{"compound": "non-crystalline In-Ga oxide of metal composition In:Ga = 3:1", "system": "O atom (bonded to 2 In and 2 Ga; 2.59 Å from the defect) at an O vacancy holding two H (charge +2; as one H on metal and a hydroxyl; the missing O was bonded to 3 In and 1 Ga; nearest metals In at 2.1 Å, Ga at 2.2 Å, In at 2.2 Å, In at 2.5 Å and In at 3.4 Å)", "method": "HSE06 on r²SCAN geometries", "remark": "such values missed their lab check; a learned potential made the glass", "¹⁷O C_Q [MHz]": 1.86}